Computed values

gallium(III) nitride (GaN), vacancy–S complex (V_{Ga}–S_{N}), charge -1, spin 1/2, about C1 symmetry, nucleus: Ga with 4 N at 1.93 to 1.95 Å, 1.93 Å from the atom with the most spin; PBEsol on HSE06 geometries (remark: the isotropic part lacks core polarization); isotropic ⁶⁹Ga hyperfine coupling a: -79.8 MHz; axial ⁶⁹Ga hyperfine coupling b (A∥ = a + 2b): 1.18 MHz
β-gallium(III) oxide [C2/m], W atom occupying a Ga lattice site (W_{Ga}), charge 0, spin 3/2, on the Ga site with 6 O at a mean 2.00 Å, about Cs symmetry, nucleus: Ga with 4 O at 1.83 to 1.87 Å, 3.43 Å from the atom with the most spin, mean of 2 alike; HSE (remark: the isotropic part lacks core polarization); isotropic ⁶⁹Ga hyperfine coupling a: 14.9 MHz; axial ⁶⁹Ga hyperfine coupling b (A∥ = a + 2b): 0.66 MHz